DFT results

When L12 TaCo3 (Pm-3m) is calculated with DFT (PBEsol) (remark: without LO-TO splitting), the highest Γ-point phonon frequency is 265 cm⁻¹. We ran TPSS on zinc blende beryllium oxide and found that its ΔE relative to the WZ phase is 6.43 meV/atom. When half-Heusler titanium nickel tin (under 2.5 GPa pressure) is calculated with DFT (r2SCAN), the mh* (harmonic average over directions) is 0.854 m_e. We ran DFT (PBEsol) on Ni3CuIn2 (#187) (remark: without LO-TO splitting) and found that its highest Γ-point phonon frequency is 277 cm⁻¹. We ran DFT (PBEsol) on In2AlAs2Sb (#119) and found that its bulk elastic modulus is 54 GPa. When TiPtSn (#216) (at the lattice parameters of TiPtGe) is calculated with PBEsol0, the calculated minimum direct energy gap is 3.353 eV. When silicon carbide (#156) (under 7.5 GPa pressure) is calculated with mBJ, the mh* (harmonic average over directions) is 0.586 m_e. When SiC (phase not stated) at ambient pressure is measured, the hole mass is 1 m_e. When CsK3Cl4 (Pm-3m) is calculated with DFT (PBE), the Hill-averaged shear modulus GH is 8.05 GPa, the Hill-averaged Young's modulus is 20.57 GPa, the highest Γ-point phonon frequency of the simulation cell is 161.3 cm⁻¹, the alloy formation enthalpy from the Fm-3m parent compounds KCl and CsCl is 34.00 meV/atom, the Poisson's ratio (Hill) is 0.278 and the longitudinal wave velocity of the polycrystalline aggregate is 3.394 km s⁻¹. We ran DFT-LDA on anti-CdCl2-type cesium oxide (under 1.5 GPa pressure) and found that its mh* (harmonic average over directions) is 1.191 m_e. When beta-Pd3Mg (Pm-3m) is calculated with WC, the N(E) within ~0.2 eV of EF is 0.920 states/eV per atom and the Fermi velocity averaged over the Fermi surface is 3.363 10⁵ m/s. When B32 LiZn ([001], [110] shear strain component = +1.8%) is calculated with DFT (PBEsol), the electron-phonon resistivity at 300 K is 7.4 μΩ-cm. We ran DFT (PBEsol) on Pt6ZnSn (#225) and found that its N(E) within ~0.4 eV of EF is 0.590 states/eV per atom, its Hill-averaged shear modulus GH is 79.40 GPa, its Hill-averaged Young's modulus is 214.4 GPa, its highest Γ-point phonon frequency of the simulation cell is 200.1 cm⁻¹, its alloy formation enthalpy from the Pm-3m parent compounds Pt3Sn and Pt3Zn is -4.815 meV/atom and its Poisson's ratio (Hill) is 0.350.